{"compound": "amorphous SiO2 with 4.1 OH per nm²", "system": "TaCl5 adsorbed, 1.45 nm² cell, gas at 10 Pa", "method": "transition-state theory on r2SCAN+rVV10", "remark": "not checked against measurements; one patch of a glass that a learned potential made; the slab has a lower form", "lg θ_eq for molecular adsorption at 250 °C, with no reactions considered": -2.7}